First-principles data

When the band of the Si-O stretch of OH bonded to Si (mixed with the bend of OH bonded to Si; motion of the slab's own bonds; 6 modes per cell) at the reacting site before the step La-O-H* + HfCl4 → La-O-HfCl3* + HCl (earlier: LaCp3 binds at O-H and loses Cp as CpH, then H2O replaces the grafted group's Cp with OH, releasing CpH (twice)) on low-cristobalite SiO2(101) (single-silanol coverage: 4.9 nm⁻²) (in-plane cell area of 1.6 nm²) is calculated with DFT-PBEsol (remark: not checked against measurements; other bonds also changed, which the equation doesn't show; rough, from few k-points), the infrared intensity per cell, sum of the two in-plane polarizations is 670 km/mol.

We ran PBEsol ΔSCF on r²SCAN+rVV10 geometries on a C atom (in C10H9Co2O4; bonded to 3 H and C; one of 3 alike) of reacted dicobalt hexacarbonyl tert-butylacetylene (split into C10H9Co2O4 (on Ir), 2 × CO (on Ir) and H (on Ir)) on clean Ir(111) (surface coverage 0.63 nm⁻²) (remark: its lab check passed, but had no case like this; other products may be lower; a charge-transfer final state, so the main line may lie higher) and found that its EB(C 1s) (EF = 0, calibrated to one experimental line) is 283.57 eV.

When the transition state for diffusion of B into the N-terminated ε-TaN(10-11) surface (boron coverage 1.2 nm⁻², connecting the most favorable sites at most 2.15 Å and 2.15–4.3 Å beneath the surface) is calculated with rev-vdW-DF2 (remark: the saddle leads to a state with a displaced host atom), the signed vertical distance of B above the clean slab's top atoms is -3.51 Å, the closest boron–nitrogen contact distance is 1.56 Å, the closest boron–tantalum contact distance is 2.04 Å and the partial charge on B from Bader analysis is -0.21 e.

When mode I cleavage on (0001) in hexagonal Y (P63/mmc) (cleaved between atomic layers spaced 2.85 Å apart) is calculated with DFT-r2SCAN (remark: a lower, probably false magnetic state was set aside), the rigid decohesion energy at an opening of 1.15 Å is 0.720 J/m2, the rigid decohesion energy at an opening of 1.4 Å is 0.927 J/m2, the rigid decohesion energy at an opening of 1.9 Å is 1.302 J/m2, the rigid decohesion energy at an opening of 2.6 Å is 1.696 J/m2, the rigid decohesion energy at an opening of 3.6 Å is 2.028 J/m2 and the decohesion energy for complete rigid separation is 2.224 J/m2.

We ran DFT-r2SCAN on an O atom (bonded to 4 In; 3.40 Å from the defect) at an O vacancy (charge +2; the missing O was bonded to 4 In; nearest metals In at 2.5 Å, In at 2.5 Å, In at 2.5 Å, In at 2.7 Å and In at 3.5 Å) in In2O3 in the amorphous phase (remark: not checked against measurements; a learned potential made the glass; without the cell's charged background, about 0.2 eV higher per unit of positive charge; with the core hole its sign may differ) and found that its initial-state chemical shift of the O 1s binding energy from its mean in the defect-free film is 0.24 eV and its initial-state contribution to the O 1s binding energy shift, referenced to the same atom with no defect present is 0.10 eV.

When a N-on-B antisite adjacent to a N-on-B antisite (N_B–N_B) in h-BN (P63/mmc) (at the measured lattice, charge -1, spin 1/2, about C1 symmetry, nucleus: B with 3 N at 1.43 to 1.45 Å, 2.43 Å from the atom with the most spin) is calculated with PBEsol on HSE06 geometries (remark: a lower, rearranged state exists), the isotropic ¹¹B hyperfine coupling constant is 15.4 MHz, the axial part b of the boron-11 hyperfine tensor (where A∥ = a + 2b) is 1.84 MHz, the ¹¹B quadrupolar coupling constant CQ is 3.28 MHz and the Voronoi atomic spin population ρ is 0.012 electrons.

We ran HSE06 ΔSCF on r²SCAN geometries on an O atom (neighbours Ga at 1.82 Å (which has 4 O), Ga at 1.95 Å (4 O), Zn at 1.99 Å (4 O)) in Ga-Zn-O in the amorphous phase (Ga:Zn at. ratio 5:1) (defect-free quenched configuration #6) (remark: not checked against measurements; a learned potential made the glass) and found that its O 1s core-level binding energy shift relative to the O average in the defect-free film is -0.12 eV.

When the recoil ejection of InBr from the surface of initially bare amorphous InGaZnO4, then modified (O replaced by 2 Br: 3.4 per nm²) (kick along the outward normal to the group InBr as a whole, which has 3 In-O and 2 In-Br bonds to the surface and whose In lies 1.86 Å below the highest atom, 1.16 nm² cell at 0 K, one trajectory after a recoil of 8.879 eV, the departing fragment being the kicked atoms with any ligands that hung on them, less any that have broken away) is calculated with r²SCAN molecular dynamics (remark: a learned potential made the glass), the Δz(t = 197.04 fs) of the outgoing fragment is 3.51 Å, the Δz(t = 248.04 fs) of the outgoing fragment is 4.01 Å, the Δz(t = 305.03 fs) of the outgoing fragment is 4.51 Å, the Δz(t = 377.03 fs) of the outgoing fragment is 5.02 Å and the Δz(t = 440.03 fs) of the outgoing fragment is 5.51 Å.